Q: What does OFR2 give for neutral N at an interstitial site in CoNi$_2$Pt (space group I$\bar{4}$m2) (32 atoms/cell) (remark: doubtful)?
A: The net spin magnetic moment per cell is 25.85 μ_B.

Task: estimate the TM result for neutral antisite Ge on the N sublattice in GeNSc$_2$ (space group R$\bar{3}$m) (28-atom host supercell, chemical potentials taken from the elemental phases) (remark: doubtful: it includes the strain energy of another functional's geometry).
Answer: formation energy 4.72 eV

Q: What does r2SCAN meta-GGA give for Ta substituting for Ti (site 1 of 3) in GeTi$_5$ (space group C2/m) (on 1 of 30 sublattice sites)?
A: The a is 3.943 Å, the unit-cell parameter b is 13.03 Å, the cell length c is 3.851 Å, the mean distance between the dopant and its 12 nearest neighbours is 2.869 Å and the ΔV/V (per-atom volumes) is 0.237 %.

Q: What does r2SCAN meta-GGA give for the (11-20) surface of PdNi5 (space group P-6m2) (5.1 Å film)?
A: The work function φ is 4.34 eV.

Task: estimate the GGA-PBEsol result for Pt substituting for Zn in monoclinic zinc tungsten oxide (on 1 of 4 sublattice sites).
Answer: energy of substitution 4.24 eV

Task: estimate the r2SCAN meta-GGA result for the (100) surface of Ba4AsBr5 (space group Immm) (4.9 Å film).
Answer: surface energy 0.35 J/m^2

Q: What does r2SCAN meta-GGA give for Al$_{15}$CdIn$_{12}$Mg$_4$Sr$_8$ (space group I$\bar{4}$m2)?
A: The density of electronic states g(E) within roughly 0.4 eV on either side of the Fermi level is 0.248 states/eV per atom.

Task: estimate the r2SCAN meta-GGA result for GeRu$_2$Sn (space group P4/mmm).
Answer: a 3.092 Å, cell length c 6.306 Å, density 10.84 g/cm³, mean NN distance 2.663 Å and smallest interatomic separation 2.629 Å

Task: estimate the r2SCAN meta-GGA result for Ga substituting for Al in Al2AsSb (space group I-42d) (1 in 20).
Answer: a 5.929 Å, cell length c 11.81 Å, mean distance between the dopant and its 4 nearest neighbours 2.564 Å and ΔV/V (per-atom volumes) -0.059 %

Q: What does DFT-LDA give for a neutral vacant Al site in AlCa$_5$Mg$_4$ (space group P4/mmm) (40 atoms/cell)?
A: The density of electronic states g(E) within roughly 0.4 eV on either side of the Fermi level is 0.771 states/eV per atom.

Q: What does HSE06 hybrid DFT give for the (110) surface of ScV2 (space group I4/mmm) (9.0 Å film)?
A: The work function φ is 3.99 eV.

Task: estimate the HSE06 hybrid DFT result for I substituting for Te (site 2 of 3) in CdHg$_3$Te$_4$ (space group Pmn2$_1$) (on 1 of 16 sublattice sites).
Answer: computed maximum bandgap in the neighbourhood of the Fermi energy 0.362 eV and computed occupied-unoccupied gap 0.000 eV

Task: estimate the r2SCAN meta-GGA result for Nb$_8$Ni$_3$Pt (space group I4mm).
Answer: density 9.646 g/cm³, mean NN distance 2.688 Å, a 4.597 Å, cell length c 18.16 Å, average distance between Pt and its 14 nearest neighbours 2.874 Å and average distance between Ni and its 14 nearest neighbours 2.862 Å

Q: What does MACE-MPA-0 (machine-learned potential) give for the neutral strontium self-interstitial (Sr_i) in Sr2HfIrO6 (space group C2/m, #12) (30-atom supercell, referenced to the pure elements)?
A: The formation energy is 2.78 eV.

Task: estimate the MACE-MPA-0 (machine-learned potential) result for Li substituting for Ni in NbFeIrNi (space group Pmmm) (1 in 8).
Answer: energy of substitution 1.10 eV

Q: What does r2SCAN meta-GGA give for HfSnS2Te2 (space group Cm)?
A: The density of electronic states g(E) within roughly 0.4 eV on either side of the Fermi level is 0.273 states/eV per atom.

Task: estimate the GGA-PBEsol result for neutral antisite Te on the Tl sublattice (next to 12 Te and 2 Tl) in SnTe$_5$Tl$_2$ (space group Fmmm) (32-atom host supercell, chemical potentials taken from the elemental phases).
Answer: formation energy 1.59 eV

Task: estimate the r2SCAN meta-GGA result for the In$_2$NZr$_6$(111) surface (space group Fm$\bar{3}$m) (thickness t = 15.4 Å).
Answer: surface energy 1.66 J/m^2

Q: What does r2SCAN meta-GGA give for a neutral Te-on-Cd antisite in Cd2HgSTe2 (space group I-4m2) (30-atom cell, from the pure elements) (remark: doubtful: it includes the strain energy of another functional's geometry)?
A: The formation energy is 2.83 eV.

Task: estimate the r²SCAN+rVV10 result for a two-dimensional (2D) nanosheet of GeO$_3$Sn (space group P2$_1$/c) (N = 2 layers).
Answer: mean NN distance 1.833 Å, out-of-plane distance between the outermost atoms 12.39 Å and mean interlayer d-spacing 6.652 Å

Q: What does HSE06 hybrid DFT give for the (001) surface of LaSn (space group Cmcm) (11.0 Å film)?
A: The work function φ is 3.18 eV.

Task: estimate the BEEF-vdW result for the C$_2$OTi$_4$(001) surface (space group C2/m) (thickness t = 13.9 Å) (remark: doubtful: it includes the strain energy of another functional's geometry).
Answer: surface energy 2.20 J/m^2

Q: What does HSE12s give for a two-dimensional (2D) nanosheet of Cu$_2$MoSe$_4$ (space group I$\bar{4}$2m) (N = 4 layers)?
A: The electron affinity χ is 4.37 eV.

Q: What does r²SCAN+SOC give for a neutral Sc vacancy (8-fold site) in Sc5As3 (space group P63/mcm) (48-atom cell)?
A: The density of electronic states g(E) within roughly 0.4 eV on either side of the Fermi level is 0.691 states/eV per atom.